DFT results

Within r2SCAN meta-GGA, LaYAg<sub>2</sub> [Fm-3m] is found to have an electrical resistivity at 300 K of 29 μΩ cm.

Ag<sub>2</sub>MgGeTe<sub>4</sub> [I-4] was studied in r2SCAN+rVV10, where its density equals 5.44 g cm⁻³, its decomposition energy ΔE<sub>d</sub> (compound minus competing phases) equals 26 meV per atom and its cohesive energy (E<sub>coh</sub>) equals 3.07 eV/atom.

As measured, V2O5 (Pmmn) has a density of 3.357 g/cm³ and a cohesive energy of 5.56 eV per atom. Within r2SCAN meta-GGA, V<sub>2</sub>O<sub>5</sub> [Fdd2] is found to have a density of 2.37 g cm⁻³ and a cohesive energy (E<sub>coh</sub>) of 5.79 eV/atom.

Within r2SCAN meta-GGA, BaCu<sub>3</sub>Te<sub>3</sub> [P4/nmm] is found to have a degree of current spin polarization (negative when minority-spin dominated) of 0.0 %, a smallest principal plasma frequency of 0.41 eV, a plasma frequency maximized over polarization directions of 4.31 eV, a bulk resistivity times mean free path, ρ<sub>0λ</sub> of 50.6 10⁻¹⁶ Ω m², a resistivity–mean free path product along the most favorable axis of 34.2 10⁻¹⁶ Ω m² and an electron group velocity at the Fermi surface of 11.27 10⁵ m/s.